Calculations on V_O with 2 N substituting for 2 adjacent O, near the amorphous HfO2/amorphous SiO2 interface (distance from interface 1 into the amorphous HfO2: 1.2 Å) with TASK (remark: one site in one model; involves a charge at which two N have bonded as N2 or its anion; the defect moves or rebonds away from this site; an unsure charge correction; the same calculation in HSE06 missed its lab check) yield a transition level above valence band of amorphous HfO2 (+6/+5) of 1.32 eV.

Calculations on interstitial O near the interface of amorphous HfO2 on amorphous Al2O3 (5.5 Å into the amorphous Al2O3 from interface 1, bonded to 1 Al + 1 O at charge +1, bonded to 3 Al at charge -2) with r2SCAN meta-GGA (remark: one site in one model; a metastable level in HSE06; not converged with the cell's size; the same calculation in HSE06 missed its lab check) yield a transition level above valence band of amorphous HfO2 (-1/-2) of 1.02 eV.